First-principles data

## AuZn2Ga, thin (110)-oriented layer, around 7 angstroms thick, outermost gold swapped out for nickel
HSE06 results
calculated band gap: 0.0 eV